Computed values

At the r2SCAN+rVV10 level, layered h-AlN (constrained flat) doped with 4.17 cat.% Si and with C on 4.17% of the anion sites (zero external stress, random alloy modelled by one Al$_{46}$Si$_{2}$C$_{2}$N$_{46}$ SQS) shows an effective coordination number of C of 4.6 and a mean bond length of C of 1.929 Å.